DFT results

1. InGaZnO4 quenched into the amorphous state at 270 K ps⁻¹, O atom (bonded to 2 In and 1 Zn; 3.91 Å from the defect) at interstitial H (charge -1; as a hydroxyl; nearest metals Zn at 2.4 Å, Zn at 2.5 Å, In at 2.7 Å, In at 2.8 Å and Ga at 3.2 Å): r2SCAN (remark: such values missed their lab check; a learned potential made the glass; metals trap two of the electrons, and in HSE06 such forms are almost never as stable as charge +1) C_Q(¹⁷O) 3.86 MHz, EFG asymmetry parameter η 0.81
2. HfCp(NMe2)3 adsorbed on β-Si3N4(0001) with 6.0 OH and 6.0 NH per nm², coverage 0.67 per nm², intact: rev-vdW-DF2//r2SCAN+rVV10 (remark: not checked against measurements; the surface is metastable, as it has a lower form; at best metastable, as a reacted form is lower in r2SCAN+rVV10) adsorption energy, negative when adsorption is favourable -0.85 eV
3. alpha-Al2O3 (R-3c), Bi substituting for Al, q = -2: r2SCAN QTAIM charge of a single O atom 4.2 Å away from the defect centre -1.66 e
4. monoclinic HfO2 (P21/c), Nb on Hf's site, net spin 1 μB at charge 0 and 2 μB at charge -1: HSE06 (remark: such barriers missed their lab check, and real ones can be far lower) ΔEb for electron capture, q = 0 (classical, from potential energy curves along the configuration coordinate) 0.03 eV, Marcus barrier height for electron trapping at the defect with charge 0 0.02 eV